DFT results

## IrCrZnO6 (space group P4_2nm)
r2SCAN results
ρλ product along the least favorable axis: 860 ×10⁻¹⁶ Ω m²

## Ba5Mg3 (space group P4/mmm)
r2SCAN results
elastic tensor component C11: 22.4 GPa
elastic tensor component C12: 8.2 GPa
elastic tensor component C13: 8.4 GPa
elastic tensor component C33: 20.0 GPa
elastic tensor component C44: 10.4 GPa
elastic tensor component C66: 12.2 GPa